a-Ta0.85Al0.15O2.35 by r2SCAN+rVV10 (remark: a learned potential made the glass) → vibrational specific heat (harmonic, T = 500 K) 0.373 J/g·K, vibrational specific heat (harmonic, T = 600 K) 0.387 J/g·K
amorphous silicon boron oxynitride (B/(Si+B) = 0.44, N/(N+O) = 0.22) by r2SCAN+rVV10 (remark: a learned potential made the glass) → vibrational specific heat (harmonic, T = 500 K) 1.06 J/g·K, vibrational specific heat (harmonic, T = 600 K) 1.14 J/g·K
a-In0.57Hf0.24Zn0.12Ga0.07O1.56 by r2SCAN+rVV10 (remark: a learned potential made the glass; this method failed its lab check; its conductivities tend to be low) → diffuson thermal conductivity (Allen-Feldman) at room temperature 0.813 W m⁻¹ K⁻¹, thermal diffusivity D at room temperature 0.318 mm²/s
a-Si0.61Al0.27B0.12O1.805 by r2SCAN+rVV10 (remark: a learned potential made the glass) → vibrational specific heat (harmonic, T = 500 K) 1.00 J/g·K, vibrational specific heat (harmonic, T = 600 K) 1.07 J/g·K
a-Ta0.8Hf0.2O2.4 by r2SCAN (remark: a learned potential made the glass) → static dielectric constant 16.939
amorphous Ti67Nb27Ta6 oxide by r2SCAN+rVV10 (remark: a learned potential made the glass) → vibrational specific heat (harmonic, T = 100 K) 0.212 J/g·K, vibrational specific heat (harmonic, T = 150 K) 0.335 J/g·K, vibrational specific heat (harmonic, T = 200 K) 0.433 J/g·K, vibrational specific heat (harmonic, T = 250 K) 0.507 J/g·K, vibrational specific heat (harmonic, T = 300 K) 0.562 J/g·K, vibrational specific heat (harmonic, T = 400 K) 0.634 J/g·K
amorphous Al56Si44 oxynitride with 29% N by r2SCAN+rVV10 (remark: a learned potential made the glass) → electronic dielectric constant 3.07, static dielectric constant 7.63
Fe0.66Co0.11Mo0.1B0.13 metallic glass by r2SCAN (remark: a learned potential made the glass) → vibrational specific heat (harmonic, T = 500 K) 0.438 J/g·K, vibrational specific heat (harmonic, T = 600 K) 0.444 J/g·K
amorphous Ge60Ta40 oxide by r2SCAN+rVV10 (remark: a learned potential made the glass) → density 5.355 g/cm^3, Young's modulus of elasticity 70.483 GPa, ⟨CN_cation⟩ 4.768, average bond length 1.849 Å, energy of formation -2.268 eV/atom
amorphous hafnium aluminum oxynitride (Al/(Hf+Al) = 0.48, N/(N+O) = 0.2) by r2SCAN+rVV10 (remark: a learned potential made the glass) → density 7.094 g/cm^3, Young's modulus of elasticity 169.416 GPa, ⟨CN_cation⟩ 5.298, average bond length 1.999 Å, energy of formation -3.067 eV/atom
a-Ge0.14Sb0.2Se0.5S0.16 by r2SCAN+rVV10 (remark: a learned potential made the glass; its conductivities tend to be high) → κ_min (Cahill-Pohl, 300 K) 0.27 W m⁻¹ K⁻¹, Cahill–Pohl κ_min in the high-temperature limit 0.27 W m⁻¹ K⁻¹, vL 2.26 km s⁻¹, transverse sound speed cT 1.20 km s⁻¹
a-Hf0.64Al0.36O1.82 by r2SCAN+rVV10 (remark: a learned potential made the glass) → average Born effective charge of Al 3.00 e, average Born effective charge of Hf 4.83 e, average Born effective charge of O -2.29 e